Calculated properties

- indium gallium oxide (amorphous, 2 In per 1 Ga), In atom (bonded to 4 O; 3.43 Å from the defect) at an O vacancy holding one H (charge -1; as H on metal; the missing O was bonded to 4 In; nearest metals In at 2.0 Å, In at 2.2 Å, In at 2.4 Å, In at 2.6 Å and Ga at 3.4 Å): HSE06 on r²SCAN geometries (remark: such values missed their lab check, which had only other elements; a learned potential made the glass; it may ionize in a larger cell; metals trap two of the electrons, and in HSE06 such forms are almost never as stable as charge +1; includes a lasting rearrangement of the glass) QCC C_Q for In-115 -128 MHz